Sc4Pd3Sn in Im-3m was studied in r2SCAN, where its density equals 6.72 g/cm³, its energy above competing phases equals 70 meV/atom, its cohesive energy equals 4.76 eV/atom and its states at Fermi level equals 0.57 per eV per atom.
Within r2SCAN, K2NiAs2 in #63 is found to have a density of 3.74 g/cm³, a cohesive energy of 2.77 eV/atom and a states at Fermi level of 0.428 per eV per atom.